First-principles data

| crystal | space group | case | theory | remark | result | expt. |
|---|---|---|---|---|---|---|
| orthorhombic Os2Zn2B | Cmcm | - | r²SCAN | - | ΔEf 0.0 eV/atom | - |
| hexagonal Zr5Bi | P-62m | - | r²SCAN | the magnetic order is undecided | largest local moment 0.07 μB; volume magnetization μ0M 0.01 T; magnitude of the spin polarisation of the Fermi-level density of states 1 %; energy advantage of parallel spin alignment over the best alternative arrangement 0.0 meV per magnetic atom | - |
| tetragonal LaAuSb2 | P4/nmm | - | r²SCAN | - | shear modulus 29 GPa; elastic modulus (E) 77 GPa | - |
| monoclinic Cu2HfTe3 | C2/m | point defect H_i | the study of a defect in HSE06 (with r²SCAN+rVV10's lattice and size correction) | - | H⁺ interstitial formation energy at the valence band edge with respect to gas-phase H2 (HSE06 hybrid functional) 1.94 eV | - |
| cubic Ga7AlP8 | F-43m | point defect Co_Al | r²SCAN, against HSE06's band edges | - | EC − ED 1.88 eV; acceptor level above the VBM 0.39 eV; deepest defect level measured from the nearest band edge 0.39 eV | - |
| orthorhombic ErPtSi | Pnma | - | r²SCAN | 4f moments left out | net magnetic moment μ 0.0 μB/atom | - |
| tetragonal Tl2HgSnTe4 | I-42m | - | r²SCANh | - | calculated direct gap Eg^dir 1.25 eV; calculated Eg^SOC 0.80 eV; mass per unit volume 7.59 g cm⁻³; ΔE vs. competing phases -17 meV per atom | - |
| fresnoite-type Rb2V3O8 | - | - | HSE06 | - | calculated direct gap Eg^dir 2.91 eV; calculated Eg^SOC 2.91 eV | - |
| orthorhombic ZrPtGe | Pnma | - | r²SCAN | - | shear modulus 89 GPa; elastic modulus (E) 229 GPa | - |
| tetragonal Pt2SeS | P-4m2 | (101)-oriented surface | r²SCAN+rVV10 | - | surface energy γ 1.0 J/m^2 | - |
| Ca2AlF7 | Pnma | - | HSE06 | - | calculated Eg 9.7 eV | - |
| LaFe3(BO3)4 | R32 | (01-12) surface, u: Fe 0.5 | r²SCAN+U with 0.5 eV on Fe | - | OH adsorption energy 0.74 eV | - |
| cubic BaIrSi | P213 | - | r²SCAN | - | mass per unit volume 8.11 g cm⁻³; ΔE vs. competing phases 90 meV per atom; cohesive energy Ec 5.36 eV/atom; density of states at the Fermi level 0.70 per eV per atom | - |
| orthorhombic SrZrO3 | Pnma | (100)-oriented surface | GGA-PBEsol | - | surface energy γ 1.2 J/m^2 | - |
| Bi2GeO5 | Cmc21 | - | DD-r²SCANH with spin-orbit coupling | - | calculated Eg 4.2 eV | Bi2GeO5 (orthorhombic, Cmc21): optical gap = 3.35 eV (powder, nanostructure, from absorption edge near 370 nm, nanosheet microflowers, UV-vis diffuse reflectance) |
| Na2HgTe2 | Ibam | - | HSE06 | - | calculated Eg 1.2 eV | - |
| Ac3InS6 | Cmc21 | - | r²SCAN+rVV10 | - | net magnetic moment μ 0.0 μB/atom | - |
| Cu7Cr8SbO32 | P-1 | - | r²SCAN+U | - | shear modulus 32 GPa; elastic modulus (E) 81 GPa | - |
| tetragonal Ho2NiIn | P4/mmm | - | r²SCAN | - | mass per unit volume 9.45 g cm⁻³; ΔE vs. competing phases 42 meV per atom; density of states at the Fermi level 0.50 per eV per atom | - |
| triclinic Ag16Hg7RuSi8O32 | P1 | - | r²SCANh | the magnetic order is undecided | largest local moment 1.79 μB; volume magnetization μ0M 0.05 T | - |
| cubic InAl26P27 | F-43m | (331)-oriented surface | r²SCAN | may be polar | surface energy γ 1.3 J/m^2 | - |
| tetragonal Mg2Cd3TeS4 | I-4m2 | - | DD-RSH-CAM with spin-orbit coupling | - | calculated DD-RSH-CAM minimum direct gap minus fundamental gap 0.00 eV | - |
| trigonal CaMg2As2 | P-3m1 | - | r²SCAN | - | electronic dielectric permittivity εel (r2SCAN meta-GGA) 7.67 | - |
| orthorhombic Sc2PtGe | Amm2 | - | r²SCAN | - | ΔEf -1.1 eV/atom | - |
| tetragonal SrMg8Al4 | I4/mmm | (112)-oriented surface | r²SCAN | - | workfunction 3.6 eV | - |
| orthorhombic U2NiC3 | Pnma | (101)-oriented surface | r²SCAN | - | workfunction 3.0 eV | - |
| monoclinic CaSiO3 | P21/c | - | r²SCAN | - | mass per unit volume 3.15 g cm⁻³; ΔE vs. competing phases 30 meV per atom; cohesive energy Ec 6.30 eV/atom | CaSiO3 (wollastonite, triclinic, P-1): density = 2.905 g/cm³ |
| monoclinic TmIrO4 | P21/c | - | r²SCAN | 4f moments left out | net magnetic moment μ 0.0 μB/atom | - |
| tetragonal YFe4Al8 | I4/mmm | - | r²SCAN | - | cell volume per atom 15 Å^3/atom | - |
| Cd3BeTe4 | P-43m | - | HSE06+D3 | - | ΔEf -0.4 eV/atom | - |
| monoclinic Sc5Ge2 | C2/c | - | r²SCAN | the magnetic order is undecided | net magnetic moment μ 0.0 μB/atom | - |
| monoclinic La2GaN3 | C2/c | - | r²SCAN+rVV10 | - | cell volume per atom 15 Å^3/atom | - |